mBEEF predicts that NbV3O10 in P1 (remark: doubtful: it includes the strain energy of another functional's geometry) has a ΔE_mix vs. C2/m Nb2O5 and C2/m V2O5 of 23.21 meV atom⁻¹.